Calculated properties

PBEsol+D3(BJ) gives Sr₃S₂Te (#164) (remark: without LO-TO splitting) a highest-frequency Γ mode without LO–TO splitting of 254 1/cm.

r2SCAN+D4 predicts that SrCaNCl (#160) (remark: without LO-TO splitting) has a highest-frequency Γ mode without LO–TO splitting of 421 1/cm.

PET-OMat-S (machine-learned potential) gives cesium cobalt phosphide (CsCo₂P₂) (#139) (ε_[001] = +0.8%, uniaxial) (remark: without LO-TO splitting) a highest-frequency Γ mode without LO–TO splitting of 377 1/cm.

PET-MAD-S 1.6 (machine-learned potential) predicts that ordered In₀.₆Al₀.₄P₀.₆As₀.₄ (#44) (remark: without LO-TO splitting) has a highest-frequency Γ mode without LO–TO splitting of 422 1/cm.